Simulation summary

simple cubic Ge (001), slab thickness = 16.3 Å
functional: DFT-LDA
computed band gap: 0.00 eV